First-principles data

crystal & symmetry & system & method & remark & result \\
\hline
α-quartz O$_2$Si & - & tin-oxygen pair (Sn$_\text{Si}$–O$_\text{i}$), defect charge of 0 & r2SCAN meta-GGA & such values missed their lab check & initial-state O 1s binding-energy shift from the perfect crystal (one atom 1.0 Å from the defect's centre) 1.49 eV; initial-state O 1s binding-energy shift from the perfect crystal (one atom 1.7 Å from the defect's centre) 1.69 eV; initial-state O 1s binding-energy shift from the perfect crystal (one atom 2.3 Å from the defect's centre) -0.09 eV; initial-state O 1s binding-energy shift from the perfect crystal (one atom 2.4 Å from the defect's centre) 0.11 eV; initial-state O 1s binding-energy shift from the perfect crystal (one atom 2.5 Å from the defect's centre) 0.15 eV; initial-state Si 2p binding-energy shift from the perfect crystal (one atom 2.8 Å from the defect's centre) 0.12 eV \\
monoclinic HfO$_2$ & - & fluorine-magnesium pair (F$_\text{O}$–Mg$_\text{Hf}$), net charge -1, at the O lattice position having 3 Hf atoms 2.04 to 2.14 Å away & r2SCAN meta-GGA & such values missed their lab check & initial-state O 1s binding-energy shift from the perfect crystal (one atom 3.2 Å from the defect's centre, the higher in value of 2 sorts there) -0.12 eV; initial-state O 1s binding-energy shift from the perfect crystal (one atom 3.3 Å from the defect's centre) -0.10 eV; initial-state O 1s binding-energy shift from the perfect crystal (one atom 3.5 Å from the defect's centre) -0.16 eV; initial-state O 1s binding-energy shift from the perfect crystal (mean over 2 atoms 3.6 Å from the defect's centre) -0.09 eV; initial-state O 1s binding-energy shift from the perfect crystal (one atom 3.7 Å from the defect's centre) -0.09 eV \\
ordered Hf$_{0.5}$Zr$_{0.5}$O$_2$ & Pc & hydrogen-oxygen pair (H$_\text{i}$–O$_\text{i}$), ferroelectric orthorhombic phase with alternating (001) planes of Hf and Zr, q = -3 & r2SCAN meta-GGA & such values missed their lab check & initial-state O 1s binding-energy shift from the perfect crystal (one atom 4.3 Å from the defect's centre) -0.70 eV \\
bixbyite In$_2$O$_3$ & Ia-3 & nitrogen interstitial defect (N$_\text{i}$), defect charge of +3 & r2SCAN meta-GGA & such values missed their lab check & initial-state O 1s binding-energy shift from the perfect crystal (mean over 2 atoms 1.3 Å from the defect's centre) 4.85 eV; initial-state O 1s binding-energy shift from the perfect crystal (mean over 2 atoms 2.5 Å from the defect's centre) 1.17 eV; initial-state O 1s binding-energy shift from the perfect crystal (mean over 2 atoms 2.8 Å from the defect's centre) 1.34 eV; initial-state O 1s binding-energy shift from the perfect crystal (mean over 2 atoms 3.7 Å from the defect's centre) 1.13 eV; initial-state O 1s binding-energy shift from the perfect crystal (one atom 3.8 Å from the defect's centre) 0.92 eV; initial-state O 1s binding-energy shift from the perfect crystal (mean over 2 atoms 4.0 Å from the defect's centre) 1.37 eV \\